Within DFT (PBEsol), Hg substituting for Cd in K4CdCl6 (R-3c) (1 in 4) is found to have a substitutional energy of 1.52 eV. Within DFT (PBEsol), Si4Sn3Ge (#215) is found to have a ΔEf of 0.13 eV atom⁻¹. CoAu3Cu2Sn6(1 0 0) surface (#12) (13.0 Å film) was studied in DFT (PBEsol), where its γ_surf equals 0.99 J m⁻². Within DFT (LDA), MgTiZn (P4/nmm) (remark: doubtful: it includes the strain energy of another functional's geometry) is found to have a ΔEf of -0.09 eV atom⁻¹. Within hybrid DFT (HSE06), Ba3Ti2SnO9 (#35) is found to have a theoretical width of the largest electronic gap close to EF of 3.996 eV and a theoretical electronic gap between occupied and empty levels of 3.996 eV. Within HSE12, a sheet of PdGeS3 (Cmc21) (1 layer) is found to have an ionization energy of 6.60 eV. As substituting for N in FeCo2PdN (P2/m) (1 in 6) was studied in DFT (PBEsol), where its a-axis lattice constant equals 3.785 angstrom, its b lattice parameter equals 3.802 angstrom, its c lattice constant equals 3.861 angstrom, its ⟨d⟩ from the doped site to its 6 NNs equals 2.258 angstrom and its relative variation of the volume per atom equals 4.573 %. Within MACE-MPA-0 (machine-learned potential), BaSnS3 (#12) is found to have an arithmetic mean of the Voigt and Reuss shear moduli of 12.21 GPa, a Young's modulus E in the Hill approximation of 31.89 GPa, a max. Γ phonon freq. (computed cell) of 366.6 cm^-1, a νH of 0.306, a longitudinal wave velocity of the polycrystalline aggregate of 3.330 km/s and a shear sound speed (polycrystalline) of 1.760 km/s.